Computed values

At the r2SCANh level, cubic CoO (#225) shows a calculated least direct gap of 3.22 eV. According to G0W0@r2SCAN, monoclinic LuCd4O(BO3)3 (#8) (using the r²SCAN-relaxed structure) has a calculated least direct gap of 4.46 eV. At the CAM-B3LYP level, chalcopyrite AgAlTe2 (using the r2SCAN-rVV10 relaxed structure) shows a calculated least direct gap of 4.59 eV. In experiments on it, the band gap is 2.35 eV (chalcopyrite). At the r2SCAN+D3 level, inverse spinel CuFe2O4 (Imma) (remark: D3 may have made this false) shows a calculated least direct gap of 0.59 eV. At the rVV10 level, perovskite KZnF3 (Pm-3m) shows a calculated least direct gap of 5.18 eV. At the B3LYP level, YSAG (Y3Sc2Al3O12) (using the r²SCAN-relaxed structure) shows a calculated least direct gap of 6.48 eV. In the lab, it shows a band gap of 6.0 eV (garnet, 298 K). At the PBE0 level, beta-NaFeO2-type ZnGeN2 shows a calculated least direct gap of 3.98 eV. When it is measured, the band gap is 3.2 eV. At the r2SCANh level, tetragonal BiOBr (P4/nmm) (on the r2SCAN+rVV10 structure) shows a calculated least direct gap of 3.35 eV. In experiments on it, the smallest direct gap is 3.0 eV (293 K, optical absorption).